Re [P6<sub>3</sub>/mmc], in shear on (10-10) along [-12-10], other stresses relaxed; RPBE (remark: the same calculation in r2SCAN missed its lab check; in r2SCAN the structure is unstable, or nearly so, even before it's strained; earlier instabilities weren't tested); theoretical shear strength at the first true-stress peak 14.6 GPa